V3Te4 (space group C2/m)
functional: r²SCAN
ħω_p: 1.71 eV
root mean square (RMS) electron velocity on the Fermi surface: 2.09 ×10⁵ m/s
ρλ: 39.9 ×10⁻¹⁶ Ω m²
minimum unscreened plasma frequency: 1.38 eV
highest plasma frequency ωp in any direction: 2.01 eV
product of resistivity and electron mean free path along the most favourable axis: 26.9 ×10⁻¹⁶ Ω m²

Rb2Ni2PuS4 (space group C2/m)
functional: r²SCAN
ħω_p: 1.07 eV
root mean square (RMS) electron velocity on the Fermi surface: 1.68 ×10⁵ m/s
ρλ: 81.7 ×10⁻¹⁶ Ω m²
minimum unscreened plasma frequency: 0.08 eV
highest plasma frequency ωp in any direction: 1.50 eV
product of resistivity and electron mean free path along the most favourable axis: 44.0 ×10⁻¹⁶ Ω m²

Co5Zn (space group C2/m)
functional: r²SCAN
ħω_p: 6.12 eV
root mean square (RMS) electron velocity on the Fermi surface: 5.20 ×10⁵ m/s
ρλ: 9.49 ×10⁻¹⁶ Ω m²
minimum unscreened plasma frequency: 5.96 eV
highest plasma frequency ωp in any direction: 6.33 eV
product of resistivity and electron mean free path along the most favourable axis: 7.96 ×10⁻¹⁶ Ω m²

ZrCu5 (space group F-43m)
functional: r²SCAN
ħω_p: 4.12 eV
root mean square (RMS) electron velocity on the Fermi surface: 3.71 ×10⁵ m/s
ρλ: 11.2 ×10⁻¹⁶ Ω m²

La3IrPd2 (space group Cmmm)
functional: r²SCAN
ħω_p: 3.86 eV
root mean square (RMS) electron velocity on the Fermi surface: 5.01 ×10⁵ m/s
ρλ: 17.5 ×10⁻¹⁶ Ω m²
minimum unscreened plasma frequency: 3.57 eV
highest plasma frequency ωp in any direction: 4.15 eV
product of resistivity and electron mean free path along the most favourable axis: 16.2 ×10⁻¹⁶ Ω m²

LaMgGe (space group Pnma)
functional: r²SCAN
ħω_p: 2.29 eV
root mean square (RMS) electron velocity on the Fermi surface: 3.63 ×10⁵ m/s
ρλ: 37.2 ×10⁻¹⁶ Ω m²
minimum unscreened plasma frequency: 1.92 eV
highest plasma frequency ωp in any direction: 2.77 eV
product of resistivity and electron mean free path along the most favourable axis: 28.3 ×10⁻¹⁶ Ω m²

AuZnAl4 (space group P4/mmm)
functional: r²SCAN
ħω_p: 5.81 eV
root mean square (RMS) electron velocity on the Fermi surface: 10.3 ×10⁵ m/s
ρλ: 16.1 ×10⁻¹⁶ Ω m²
minimum unscreened plasma frequency: 5.03 eV
highest plasma frequency ωp in any direction: 6.16 eV
product of resistivity and electron mean free path along the most favourable axis: 14.1 ×10⁻¹⁶ Ω m²

Au8In3 (space group C2/m)
functional: r²SCAN
ħω_p: 7.14 eV
root mean square (RMS) electron velocity on the Fermi surface: 11.5 ×10⁵ m/s
ρλ: 11.4 ×10⁻¹⁶ Ω m²
minimum unscreened plasma frequency: 6.79 eV
highest plasma frequency ωp in any direction: 7.32 eV
product of resistivity and electron mean free path along the most favourable axis: 11.0 ×10⁻¹⁶ Ω m²